Calculated properties

| compound | symmetry | system | theory | remark | result |
|---|---|---|---|---|---|
| Si2N2O | Cmc21 | vacancy of O next to interstitial H, in its lowest form at each charge | HSE06 | the supercell may bias an open shell's anisotropy; not checked against measurements | thermodynamic transition level ε(-1/-2) relative to the valence band maximum at a hydrostatic volumetric strain of -1.5% 6.495 eV; thermodynamic transition level ε(-1/-2) relative to the valence band maximum at a hydrostatic volumetric strain of +1.5% 6.361 eV; thermodynamic transition level ε(-1/-2) relative to the valence band maximum under -2% biaxial strain in the (001) plane 6.633 eV; thermodynamic transition level ε(-1/-2) relative to the valence band maximum under +2% biaxial strain in the (001) plane 6.177 eV; thermodynamic transition level ε(-1/-2) relative to the valence band maximum, uniaxial stress along [100] giving -1% strain 6.487 eV; thermodynamic transition level ε(-1/-2) relative to the valence band maximum, uniaxial stress along [100] giving +1% strain 6.357 eV |
| o-hafnium oxide | Pca21, orthorhombic | pair made of a substitutional Al impurity at the Hf site and a vacancy on the O sublattice, most favourable atomic arrangement for each defect charge | HSE06 | the supercell may bias an open shell's anisotropy; not checked against measurements | thermodynamic transition level ε(0/-1) relative to the valence band maximum at a hydrostatic volumetric strain of -1.5% 4.445 eV; thermodynamic transition level ε(0/-1) relative to the valence band maximum at a hydrostatic volumetric strain of +1.5% 4.408 eV; thermodynamic transition level ε(0/-1) relative to the valence band maximum under -2% biaxial strain in the (001) plane 4.393 eV; thermodynamic transition level ε(0/-1) relative to the valence band maximum under +2% biaxial strain in the (001) plane 4.425 eV; thermodynamic transition level ε(0/-1) relative to the valence band maximum, uniaxial stress along [100] giving -1% strain 4.408 eV; thermodynamic transition level ε(0/-1) relative to the valence band maximum, uniaxial stress along [100] giving +1% strain 4.441 eV |
| wurtzite gallium nitride | P63mc, hexagonal | H at an interstitial site, most favourable atomic arrangement for each defect charge | HSE06 | not checked against measurements | thermodynamic transition level ε(+1/-1) relative to the valence band maximum at a hydrostatic volumetric strain of -1.5% 2.808 eV; thermodynamic transition level ε(+1/-1) relative to the valence band maximum at a hydrostatic volumetric strain of +1.5% 2.861 eV; thermodynamic transition level ε(+1/-1) relative to the valence band maximum under -2% biaxial strain in the (001) plane 2.713 eV; thermodynamic transition level ε(+1/-1) relative to the valence band maximum under +2% biaxial strain in the (001) plane 2.798 eV; thermodynamic transition level ε(+1/-1) relative to the valence band maximum, uniaxial stress along [100] giving -1% strain 2.779 eV; thermodynamic transition level ε(+1/-1) relative to the valence band maximum, uniaxial stress along [100] giving +1% strain 2.817 eV |
| HfZrO4 | Pc | Cr on Hf's site, an ordered alloy, in its lowest form at each charge | HSE06 | the supercell may bias an open shell's anisotropy; not checked against measurements | thermodynamic transition level ε(0/-1) relative to the valence band maximum at a hydrostatic volumetric strain of -1.5% 1.703 eV; thermodynamic transition level ε(0/-1) relative to the valence band maximum at a hydrostatic volumetric strain of +1.5% 1.633 eV; thermodynamic transition level ε(0/-1) relative to the valence band maximum under -2% biaxial strain in the (001) plane 1.685 eV; thermodynamic transition level ε(0/-1) relative to the valence band maximum under +2% biaxial strain in the (001) plane 1.685 eV; thermodynamic transition level ε(0/-1) relative to the valence band maximum, uniaxial stress along [100] giving -1% strain 1.622 eV; thermodynamic transition level ε(0/-1) relative to the valence band maximum, uniaxial stress along [100] giving +1% strain 1.705 eV |
| monoclinic zirconia | - | substitutional Mn impurity at the Zr site, most favourable atomic arrangement for each defect charge | HSE06 | the supercell may bias an open shell's anisotropy; not checked against measurements | thermodynamic transition level ε(-1/-2) relative to the valence band maximum at a hydrostatic volumetric strain of -1.5% 2.882 eV; thermodynamic transition level ε(-1/-2) relative to the valence band maximum at a hydrostatic volumetric strain of +1.5% 2.727 eV; thermodynamic transition level ε(-1/-2) relative to the valence band maximum under -2% biaxial strain in the (001) plane 3.147 eV; thermodynamic transition level ε(-1/-2) relative to the valence band maximum under +2% biaxial strain in the (001) plane 2.573 eV; thermodynamic transition level ε(-1/-2) relative to the valence band maximum, uniaxial stress along [100] giving -1% strain 2.854 eV; thermodynamic transition level ε(-1/-2) relative to the valence band maximum, uniaxial stress along [100] giving +1% strain 2.743 eV |
| α-quartz silica | - | native Si interstitial, most favourable atomic arrangement for each defect charge | HSE06 | a doubtful state; depends on the cell's size; not checked against measurements | thermodynamic transition level ε(+4/+2) relative to the valence band maximum at a hydrostatic volumetric strain of -1.5% 2.163 eV; thermodynamic transition level ε(+4/+2) relative to the valence band maximum at a hydrostatic volumetric strain of +1.5% 2.123 eV; thermodynamic transition level ε(+4/+2) relative to the valence band maximum under -2% biaxial strain in the (001) plane 2.212 eV; Fermi level above EV at which the stable charge state changes between +4 and +2, for the lowest-energy defect orientation at -1% strain under uniaxial stress along [100] 2.148 eV; Fermi level above EV at which the stable charge state changes between +4 and +2, for the lowest-energy defect orientation at +1% strain under uniaxial stress along [100] 2.094 eV |
| α-alumina | - | vacancy on the O sublattice, most favourable atomic arrangement for each defect charge | HSE06 | the supercell may bias an open shell's anisotropy; not checked against measurements | thermodynamic transition level ε(+2/+1) relative to the valence band maximum at a hydrostatic volumetric strain of -1.5% 3.387 eV; thermodynamic transition level ε(+2/+1) relative to the valence band maximum at a hydrostatic volumetric strain of +1.5% 3.538 eV; thermodynamic transition level ε(+2/+1) relative to the valence band maximum under -2% biaxial strain in the (001) plane 3.250 eV; thermodynamic transition level ε(+2/+1) relative to the valence band maximum under +2% biaxial strain in the (001) plane 3.477 eV; Fermi level above EV at which the stable charge state changes between +2 and +1, for the lowest-energy defect orientation at -1% strain under uniaxial stress along [100] 3.423 eV; Fermi level above EV at which the stable charge state changes between +2 and +1, for the lowest-energy defect orientation at +1% strain under uniaxial stress along [100] 3.464 eV |
| β-silicon nitride | P63/m, hexagonal | substitutional Sb impurity at the N site, most favourable atomic arrangement for each defect charge | HSE06 | not checked against measurements | thermodynamic transition level ε(0/-2) relative to the valence band maximum at a hydrostatic volumetric strain of -1.5% 4.685 eV; thermodynamic transition level ε(0/-2) relative to the valence band maximum at a hydrostatic volumetric strain of +1.5% 4.717 eV; thermodynamic transition level ε(0/-2) relative to the valence band maximum under -2% biaxial strain in the (001) plane 4.469 eV; thermodynamic transition level ε(0/-2) relative to the valence band maximum under +2% biaxial strain in the (001) plane 4.860 eV; Fermi level above EV at which the stable charge state changes between 0 and -2, for the lowest-energy defect orientation at -1% strain under uniaxial stress along [100] 4.720 eV; Fermi level above EV at which the stable charge state changes between 0 and -2, for the lowest-energy defect orientation at +1% strain under uniaxial stress along [100] 4.767 eV |
| wurtzite aluminum nitride | P63mc, hexagonal | pair made of a substitutional Si impurity at the Al site and a vacancy on the N sublattice, most favourable atomic arrangement for each defect charge | HSE06 | not checked against measurements | thermodynamic transition level ε(0/-1) relative to the valence band maximum at a hydrostatic volumetric strain of -1.5% 4.788 eV; thermodynamic transition level ε(0/-1) relative to the valence band maximum at a hydrostatic volumetric strain of +1.5% 4.738 eV; thermodynamic transition level ε(0/-1) relative to the valence band maximum under -2% biaxial strain in the (001) plane 5.128 eV; thermodynamic transition level ε(0/-1) relative to the valence band maximum under +2% biaxial strain in the (001) plane 4.382 eV; Fermi level above EV at which the stable charge state changes between 0 and -1, for the lowest-energy defect orientation at -1% strain under uniaxial stress along [100] 4.808 eV; Fermi level above EV at which the stable charge state changes between 0 and -1, for the lowest-energy defect orientation at +1% strain under uniaxial stress along [100] 4.651 eV |
| silicon-I | - | Zn at an interstitial site, most favourable atomic arrangement for each defect charge | HSE06 | - | thermodynamic transition level ε(+2/+1) relative to the valence band maximum at a hydrostatic volumetric strain of -1.5% 0.308 eV; thermodynamic transition level ε(+2/+1) relative to the valence band maximum at a hydrostatic volumetric strain of +1.5% 0.310 eV; thermodynamic transition level ε(+2/+1) relative to the valence band maximum under -2% biaxial strain in the (001) plane 0.198 eV; thermodynamic transition level ε(+2/+1) relative to the valence band maximum under +2% biaxial strain in the (001) plane 0.128 eV; thermodynamic transition level ε(+2/+1) relative to the valence band maximum, uniaxial stress along [110] giving -1% strain 0.233 eV; thermodynamic transition level ε(+2/+1) relative to the valence band maximum, uniaxial stress along [110] giving +1% strain 0.268 eV |
| bixbyite indium oxide | Ia-3, cubic | substitutional Cu impurity at the In site, most favourable atomic arrangement for each defect charge | HSE06 | the supercell may bias an open shell's anisotropy; its two charges lie on unlike sites or axes; not checked against measurements | thermodynamic transition level ε(0/-1) relative to the valence band maximum at a hydrostatic volumetric strain of -1.5% 1.745 eV; thermodynamic transition level ε(0/-1) relative to the valence band maximum at a hydrostatic volumetric strain of +1.5% 1.560 eV; (0/-1) transition level above the valence band maximum under -2% biaxial (001) in-plane strain, for the lowest-energy orientation 1.721 eV; (0/-1) transition level above the valence band maximum under +2% biaxial (001) in-plane strain, for the lowest-energy orientation 1.449 eV; Fermi level above EV at which the stable charge state changes between 0 and -1, for the lowest-energy defect orientation at -1% strain under uniaxial stress along [110] 1.632 eV; Fermi level above EV at which the stable charge state changes between 0 and -1, for the lowest-energy defect orientation at +1% strain under uniaxial stress along [110] 1.599 eV |
| wurtzite zinc oxide | P63mc, hexagonal | substitutional Ru impurity at the Zn site, most favourable atomic arrangement for each defect charge | HSE06 | not checked against measurements | thermodynamic transition level ε(+1/0) relative to the valence band maximum at a hydrostatic volumetric strain of -1.5% 2.207 eV; thermodynamic transition level ε(+1/0) relative to the valence band maximum at a hydrostatic volumetric strain of +1.5% 2.247 eV; thermodynamic transition level ε(+1/0) relative to the valence band maximum under +2% biaxial strain in the (001) plane 2.268 eV; Fermi level above EV at which the stable charge state changes between +1 and 0, for the lowest-energy defect orientation at -1% strain under uniaxial stress along [100] 2.195 eV; Fermi level above EV at which the stable charge state changes between +1 and 0, for the lowest-energy defect orientation at +1% strain under uniaxial stress along [100] 2.202 eV |